{"formula": "Th3CeN4", "sg": "Cmmm", "xc": "DFT (r2SCAN)", "theoretical electronic band gap [eV]": 0.00}